DFT results

the 180° domain wall on (010) in polar orthorhombic (Pca21) ZrO2, with the tetragonal pattern reversed and the polar layers in register, which is locally Pbca, at +2% biaxial strain across the polar axis by LDA on r2SCAN+rVV10 geometries (remark: not checked against measurements) => domain wall formation energy per unit area 4.1 mJ/m²
a-In–Ga–Zn–O with cation ratio In:Ga:Zn = 1:2:1, H atom (no metal; nearest O at 2.44 and 2.65 Å; H at 0.748 Å) at an O vacancy with two H 2.4 and 2.7 Å away (charge +1; as H2; the missing O was bonded to 1 In, 1 Ga and 1 Zn; the metals nearest to the vacant site are Ga at 2.0 Å, Zn at 2.0 Å, In at 2.9 Å, Ga at 3.1 Å and Ga at 3.2 Å) by HSE06 on r2SCAN geometries (remark: a learned potential made the glass; this form is never the stable one in HSE06) => atomic s spin population ρs in the PAW sphere 0.010 electrons
reaction Ru(CH2CHCHCH2)(PhEt)* → Ru(CH2CHCHCH2)* + PhEt* on Ru(10-15) precovered with 11.8 H per nm², 1.69 nm² cell, PhEt: ethylbenzene by r2SCAN+rVV10//rev-vdW-DF2 (remark: the same calculation in rev-vdW-DF2 missed its lab check on clean surfaces' barriers; an adsorbate's ring lies on the surface, and has nearly left its metal) => activation barrier relative to the adsorbed reactant 0.20 eV
trigonal Ni2Al3 (space group P-3m1), Nb-on-Al substitution (Nb_Al), most stable of the symmetry-inequivalent sites by RPBE on r2SCAN geometries (remark: not checked against measurements) => defect formation energy of dissolved Nb, chemical potentials fixed by bulk Nb and bulk Al 1.57 eV
Zr diffusion along the Ir(111)/O-terminated α-quartz SiO2(0001) coincidence interface, 13:4 supercell match, relative rotation 13.9°, with the strain (-0.4% and -0.4%) applied to SiO2 by DFT-PBEsol (remark: the same calculation in r2SCAN missed its lab check; an idealized interface; metastable, as the host can rebuild around the defect; the defect probably lies lower away from the interface) => segregation energy, E_seg, with respect to the most stable bulk site in Ir (negative for attraction) -3.54 eV
tetragonal silica (SiO2) (space group P4_2/mnm), rutile-type structure, uniaxial tension along [001], other stresses relaxed by DFT-r2SCAN => deformation energy ΔE at 15% strain in tension 242.8 meV/atom
polar o-ZrO2 co-doped on the cation sublattice with Mg (6.25%) and Mo (6.25%), cell and ions relaxed to zero stress, single Zr28Mg2Mo2O64 SQS cell by DFT-r2SCAN => mean static dielectric constant at fixed strain 28.9, static dielectric constant along the long a axis at fixed strain 22.2, b-axis static k value at fixed strain 30.7, static k value along the polar c axis at fixed strain 33.8
reaction Ir(EtCp)* + O* → Ir(cyclo[C(CH2CH2)CHCHCHCH])* + OH* on Ir(100) by RPBE//rev-vdW-DF2 (remark: this method puts whole depositions too far uphill; an adsorbate's ring lies on the surface, and has nearly left its metal) => reaction energy with each species adsorbed separately 0.25 eV
a-In–Ga–Zn–O with cation ratio In:Ga:Zn = 4:1:1, O atom (of a hydroxyl; neighbours Zn at 2.12 Å (which has 5 O), In at 2.18 Å (5 O), In at 2.34 Å (6 O); H at 0.987 Å; 0.99 Å from the defect) at interstitial H (charge +1; as a hydroxyl; nearest metals In at 2.5 Å, Zn at 2.5 Å, In at 2.6 Å, In at 2.8 Å and In at 3.0 Å) by HSE06 ΔSCF on r2SCAN geometries (remark: a learned potential made the glass; without the cell's charged background, about 0.2 eV higher per unit of positive charge) => core-electron binding energy shift ΔCEBE of O 1s from the O mean in the defect-free film 1.95 eV
single O vacancy in the near-interface region of an amorphous Al2O3/(-201)-oriented β-Ga2O3 structure, 3.1 Å into the β-Ga2O3 from interface 2, total charge +1, reaction: H in the O vacancy → the vacancy + H on a nearby anion by HISS (remark: one path at one site in one model; not checked against measurements) => forward reaction barrier 2.57 eV, reverse barrier 1.22 eV, reaction energy 1.36 eV
beta-gallium oxide, Au-on-Ga substitution (Au_Ga), Ga site in a shell of 6 O, mean radius 2.00 Å, charge states +1 and 0 with net moments of 1 μB and 0 μB respectively by DFT-HSE06 (remark: the host also self-traps holes; such values missed their lab check) => PL FWHM (0 K, hole capture, initial charge 0) 0.50 eV
monoclinic hafnium oxide, In-on-Hf substitution adjacent to a Cu interstitial defect (In_Hf–Cu_i), charge +1, spin 1/2, about C1 symmetry, nucleus: O with 1 Cu at 1.90 Å, 2 Hf at 2.09 to 2.17 Å and 1 In at 2.25 Å, 1.9 Å from the atom with the most spin by PBEsol on HSE06 geometries => isotropic ¹⁷O hyperfine constant A_iso -27.6 MHz, uniaxial hyperfine constant b of the oxygen-17 nucleus (A∥ = a + 2b) -19.2 MHz, ¹⁷O nuclear quadrupole coupling e²Qq/h -3.54 MHz, spin density integrated over the atom's Voronoi cell 0.115 electrons
NH2/NH-terminated β-Si3N4(0001) (6.0 NH2 nm⁻², 6.0 NH nm⁻²), band of the antisymmetric C-H stretch of CH3 bonded to C (2 modes per cell) at the reacting site after the step N-Hf(NH2)(NEtMe)2* + NH3 → N-Hf(NH2)2(NEtMe)* + HNEtMe (earlier: Hf(NEtMe)4 binds at N-H and loses NEtMe as HNEtMe, then NH3 replaces the grafted group's NEtMe with NH2, releasing HNEtMe), slab model with a cell area of 1.5 nm² by DFT-PBEsol (remark: the product may have lower forms) => mean internuclear distance r of the bonds taking part in the stretch 1.104 angstrom
AlN (space group P63mc), recoiling Al atom, wurtzite structure, bonded to 4 N, 192-atom cell at 0 K, kicked along [-0.52 1 -0.48 0.13], 41° from pointing at a bonded neighbour, on a line that passes 0.4 Å from the Al atom 3.1 Å ahead by r2SCAN molecular dynamics (remark: not checked against measurements) => Ed (any lasting lattice damage) 59.0 eV, displacement threshold energy Ed for creating a Frenkel pair of any atom 59.0 eV
hydroxylated α-Al2O3(0001), with 15.3 bridging OH per nm², gain peak (mostly the O-H stretch of hydrogen-bonded OH bonded to two Al and Ru; the lower in wavenumber of 2 such) in the infrared difference spectrum (after less before, reacting groups only, field normal to the surface, 20 cm-1 line width) of the step O-H* + RuCp2 → O-Ru(C5H5)* + CpH, 1.4 nm² cell by r2SCAN+rVV10 (remark: such values missed their lab check in r2SCAN+rVV10; the product may have lower forms) => ω_harm 3511 cm-1
amorphous gallium-zinc oxide (5:1 Ga:Zn), O atom (bonded to 2 Ga and 2 Zn; 3.20 Å from the defect) at interstitial H (charge +1; as a hydroxyl; nearest metals Ga at 2.3 Å, Zn at 2.4 Å, Zn at 2.8 Å, Ga at 3.0 Å and Ga at 3.3 Å) by DFT-r2SCAN (remark: not checked against measurements; a learned potential made the glass; without the cell's charged background, about 0.2 eV higher per unit of positive charge; with the core hole its sign may differ) => O 1s XPS binding energy shift (initial-state approximation) referenced to the mean of all O sites in the defect-free film 0.38 eV, initial-state oxygen 1s core-electron binding energy minus that of the same atom without the defect 0.50 eV
in-plane O diffusion along the coincidence interface between Ir(111) and Si-terminated 3C-SiC(111), 4:3 supercell match, relative rotation 30°, with the strain (1.9% and 1.9%) applied to SiC by DFT-r2SCAN (remark: this method missed its lab check; an idealized interface) => Em(O_i) along [-101] 1.91 eV, Em(O_i) along [1-21] 1.91 eV
TiAlN2 (space group I41/amd), Ir on Al's site, an ordered alloy by DFT-r2SCAN (remark: not checked against measurements) => defect formation energy of dissolved Ir, chemical potentials fixed by bulk Ir and bulk Al 5.05 eV
silicon (Si), Au on a lattice site adjacent to a vanadium interstitial defect, charge -1, spin 3/2, about C3v symmetry, nucleus: Au with 4 Si at 2.31 to 2.46 Å and 1 V at 2.61 Å, part of the defect, 2.61 Å from the atom with the most spin by DFT-HSE06 (remark: transition-metal guests' couplings missed their lab check; sensitive to the k-mesh) => principal component of the ¹⁹⁷Au HFC tensor with the smallest absolute value 13.2 MHz, ¹⁹⁷Au principal hyperfine coupling constant of intermediate magnitude 13.2 MHz, principal component of the ¹⁹⁷Au HFC tensor with the largest absolute value 17.4 MHz, ¹⁹⁷Au isotropic hyperfine constant, core-polarization contribution -2.17 MHz
Cl on O's site in amorphous In-Ga-Zn oxide (In:Ga:Zn = 2:1:2), at an O site originally bonded to Zn at 1.88 Å, Ga at 2.07 Å, In at 2.16 Å, In at 2.34 Å by HISS (remark: a learned potential made the glass; not checked against measurements; one site in one model; includes a lasting rearrangement of the glass) => energy of the oxygen vacancy filling reaction with half a molecule of Cl2 (defect charge 0 unfilled and +1 filled, Fermi level at the conduction band minimum, negative if favoured) -1.99 eV, energy of the oxygen vacancy filling reaction with half a molecule of Cl2 (defect charge +2 unfilled and +1 filled, Fermi level at the conduction band minimum, negative if favoured) -1.66 eV
bulk solid PbF2 (space group Fm-3m), etch reaction PbF2(s) + 2 Hacac(g) → Pb(acac)2(g) + 2 HF(g) by rev-vdW-DF2//r2SCAN+rVV10 (remark: only r2SCAN+rVV10 has a lab check's verdict) => overall reaction energy per atom removed 2.11 eV
gaseous Cr(C2H4)(CO)5⁻, doublet, in loosely held pieces, anion of: pentacarbonyl(ethylene)chromium by ωB97X-D3(BJ) => stockholder (Hirshfeld) charge on Cr 0.14 e, Hirshfeld Nα − Nβ for the Cr atom 0.30
process CH3C(O)OOH + SiF2(OH)(GeH3) → CH3COOH + SiF2(OH)(OGeH3) in the aqueous phase, solutes in molecular (undissociated) form, 1 M in pure water, implicit solvation only by ωB97M-V/C-PCM//B3LYP-D4 (remark: checked against only a few measurements) => Gibbs free energy of reaction at 25 °C -471.7 kJ mol⁻¹
Sc/Cl co-substituted polar orthorhombic ZrO2, Sc at 6.25% of the cation sublattice and Cl at 3.12% of the anion sublattice, stress-free, one Zr30Sc2O62Cl2 SQS, monodomain, 1 = long axis, 3 = polarization direction with fluorite as the nonpolar reference by r2SCAN+rVV10 => clamped-ion piezoelectric stress constant e33 0.60 C/m², internal-relaxation part of the piezoelectric stress coefficient e33 -2.44 C/m², unrelaxed-ion elastic constant C33 403 GPa